Computed values

| Formula | Symmetry | Theory | Remark | Result |
|---|---|---|---|---|
| Cs₃Ni₂Cl₈ | No. 5 | r²SCAN+U+rVV10 | - | density of electronic states at εF 0.36 per eV per atom |
| Mg₂Ag₂Ga | No. 12 | DFT (r2SCAN) | - | NN Ag–Ga separation 2.65 angstrom; NN Mg–Ag separation 2.85 angstrom; NN Mg–Ga separation 2.87 angstrom |
| BaCu₂BiSb | No. 129 | r²SCAN+rVV10 | - | compression modulus 63 GPa |
| Rb₂Cu₂MnTe₄ | No. 12 | r²SCAN+rVV10 | - | unsigned quadrupole coupling constant (QCC) of Cu 8.40 MHz; highest-frequency Cu NQR line 4.30 MHz; manganese electric field gradient (Vzz) -3.03 ×10²¹ V/m²; Mn quadrupolar asymmetry parameter ηQ 0.80; unsigned quadrupole coupling constant (QCC) of Mn 24.2 MHz; highest-frequency Mn NQR line 6.60 MHz |
| LaAg3Ga | Cmcm | DFT (r2SCAN) | - | hyperbolic window width 0.00 eV; interband ε2 averaged over 800–2500 nm 43 |
| SrYCuSi₃ | No. 69 | DFT (r2SCAN) | metallic, and in good metals electrons carry most of the heat | B/G ratio 1.35; longitudinal acoustic velocity 6.15 km/s; transverse elastic wave velocity vt 3.76 km/s; average sound speed v_avg 4.15 km/s; θ_Debye 452 K; minimum lattice thermal conductivity κ_min 1.0 W m-1 K-1 |
| Ni₅GeSe₂ | No. 139 | hybrid DFT (HSE06) | - | theoretical Eg 0.0 eV |
| CaNiRuGa₂ | No. 119 | DFT (r2SCAN) | - | Ni 3d PDOS per atom integrated over occupied states 8.9; occupied Ni 3d band centre relative to EF -1.66 eV; Ru 4d PDOS per atom integrated over occupied states 7.6; occupied Ru 4d band centre relative to EF -2.04 eV; Ga 4s PDOS per atom integrated over occupied states 1.3; occupied Ga 4s band centre relative to EF -6.79 eV |